Calculated properties

Compound & Space group & Theory & Highest polar longitudinal frequency [cm-1] \\
\hline
stannite-type Cu2CoSiS4 & - & r²SCAN and PBEsol+U & 503 \\
Rb3BP2 & C2/c, monoclinic & r²SCAN and r²SCAN+rVV10 & 1172 \\
Ti2Pd2GaSb & I-42d, tetragonal & r²SCAN & 272 \\
Sb8Se3S9 & P-1, triclinic & r²SCAN and r²SCAN+rVV10 & 336 \\
Sm3Sb5O12 & I-43m, cubic & r²SCAN & 696 \\
SrMg3SnN4 & Cm, monoclinic & r²SCAN & 732 \\
lead(IV) sulfide & I4/mcm, tetragonal & r²SCAN & 194 \\
BiMn(BO3)2 & P-1 & r²SCAN+U and HSE06 & 1386 \\